Calculated properties

Calculations on CoFeAlO4 (cobalt iron aluminum oxide) (Imma) with r2SCAN+U yield a formation energy of -2.15 eV per atom.
In the lab, Cr8O21 (P-1) shows a formation enthalpy of -4677.7 kJ/mol, or -1.6718 eV/atom (298 K). Calculations on Cr8O21 (chromium oxide) (P-1) with r2SCAN+U yield a formation energy of -1.69 eV per atom.
Calculations on PuV2O7 (plutonium vanadium oxide) (Cmc2_1) with r2SCAN yield a formation energy of -2.74 eV per atom.
With r2SCAN+U, we obtain for FePdF5 (iron palladium fluoride) (C2) a formation energy of -2.08 eV per atom.
Calculations on MnIr3Si (manganese iridium silicide) (P4/nmm) with PBE yield a formation energy of -0.38 eV per atom.
Calculations on V3RuP4 (vanadium ruthenium phosphide) (Pmna) with r2SCAN yield a formation energy of -0.80 eV per atom.
Calculations on RbGeCl3 (Pm-3m) with r2SCAN+rVV10 yield a formation energy of -1.52 eV per atom.
With PBE, we obtain for CrTiF5 (chromium titanium fluoride) (C2/m) a formation energy of -2.84 eV per atom.
With r2SCAN+U, we obtain for KSrTiOsO6 (P4mm) a formation energy of -2.49 eV per atom.
Calculations on V3NF3 (P-4m2) with r2SCAN+U yield a formation energy of -1.93 eV per atom.
With r2SCAN, we obtain for Sr2CaMoO6 (strontium calcium molybdenum oxide) (Pmmn) a formation energy of -2.87 eV per atom.
With r2SCAN+rVV10, we obtain for TlTiSe2 (thallium titanium selenide) (R3m) a formation energy of -1.03 eV per atom.